Computed values

amorphous In-Ga-O with In:Ga = 1:5, O atom (bonded to 2 In and 2 Ga; 3.91 Å from the defect) at an O vacancy (charge +2; the missing O was bonded to 1 In and 2 Ga; nearest metals Ga at 2.1 Å, Ga at 2.3 Å, In at 2.4 Å, Ga at 3.1 Å and Ga at 3.2 Å)
functional: LAK on r2SCAN geometries
remark: such values missed their lab check; a learned potential made the glass; includes a lasting rearrangement of the glass
¹⁷O QCC (C_Q): 2.38 MHz

amorphous In-Ga-O with In:Ga = 2:1, O atom (bonded to 3 In and 1 Ga at 1.93 to 2.36 Å), defect-free, melt-quenched sample 5
functional: HSE06 on r2SCAN geometries
remark: such values missed their lab check; a learned potential made the glass
¹⁷O QCC (C_Q): -3.18 MHz

amorphous InGaZnO_x (In/Ga/Zn molar ratio 1/3/2), O atom (bonded to 1 In and 2 Ga; 3.60 Å from the defect) at an O vacancy with one H 2.2 Å away (charge -1; as H on metal; the missing O was bonded to 3 Ga; the metals nearest to the vacant site are Ga at 1.6 Å, Ga at 1.6 Å, Ga at 2.5 Å, Ga at 3.2 Å and Ga at 3.3 Å)
functional: LAK on r2SCAN geometries
remark: such values missed their lab check; a learned potential made the glass; metals trap two of the electrons, and in HSE06 such forms are almost never as stable as charge +1
¹⁷O QCC (C_Q): 4.75 MHz

amorphous InGaZnO_x (In/Ga/Zn molar ratio 2/3/1), O atom (bonded to 1 In, 2 Ga and 1 Zn at 1.83 to 2.42 Å), defect-free, melt-quenched sample 7
functional: HSE06 on r2SCAN geometries
remark: such values missed their lab check; a learned potential made the glass
¹⁷O QCC (C_Q): 4.43 MHz

am-In₂O₃, O atom (bonded to 3 In at 2.04 to 2.12 Å), defect-free, melt-quenched sample 7
functional: r²SCAN
remark: such values missed their lab check; a learned potential made the glass
¹⁷O QCC (C_Q): 5.55 MHz
electric-field-gradient (EFG) asymmetry η: 0.10

amorphous In-Ga-Zn oxide (In:Ga:Zn = 1:2:1), O atom (bonded to 1 In and 2 Ga; 3.41 Å from the defect) at interstitial H (charge -1; as a hydroxyl; nearest metals Zn at 2.3 Å, Zn at 2.4 Å, Ga at 2.6 Å, Zn at 2.8 Å and Ga at 3.1 Å)
functional: HSE06 on r2SCAN geometries
remark: such values missed their lab check; a learned potential made the glass; metals trap two of the electrons, and in HSE06 such forms are almost never as stable as charge +1
¹⁷O QCC (C_Q): 6.31 MHz

amorphous In-Zn oxide (In:Zn = 2:1), O atom (neighbours Zn at 2.02 Å (which has 4 O), In at 2.10 Å (5 O), In at 2.25 Å (6 O), In at 2.28 Å (6 O); 2.65 Å from the defect) at an O vacancy holding one H (charge +1; as H on metal; the missing O was bonded to 3 In and 1 Zn; nearest metals In at 2.0 Å, Zn at 2.2 Å, In at 2.2 Å, In at 2.7 Å and Zn at 3.3 Å)
functional: r²SCAN
remark: such values missed their lab check; a learned potential made the glass
¹⁷O QCC (C_Q): 2.69 MHz
electric-field-gradient (EFG) asymmetry η: 0.68

amorphous InGaZnO_x (In/Ga/Zn molar ratio 5/1/6), O atom (bonded to 1 In, 1 Ga and 2 Zn; 3.09 Å from the defect) at an O vacancy with one H 2.7 Å away (charge -1; as H on metal; the missing O was bonded to 2 In and 2 Zn; the metals nearest to the vacant site are In at 1.7 Å, Zn at 1.9 Å, In at 2.0 Å, Zn at 2.7 Å and Ga at 3.6 Å)
functional: HSE06 on r2SCAN geometries
remark: such values missed their lab check; a learned potential made the glass; it may ionize in a larger cell; metals trap two of the electrons, and in HSE06 such forms are almost never as stable as charge +1; the sign means little, as η is near 1
¹⁷O QCC (C_Q): -1.92 MHz